- Rh4Cr3 (I4/mmm), ε_biax = -1.5% in the (001) plane: r2SCAN meta-GGA density of states N(E) averaged over approximately EF ± 0.2 eV 0.887 states/eV per atom, E_strained − E_unstrained 8.408 meV atom⁻¹, average in-plane normal stress (+ tensile, − compressive) -6.959 GPa
- AlIn4As5 (Cm): r2SCAN meta-GGA conduction-band effective mass 0.04 m0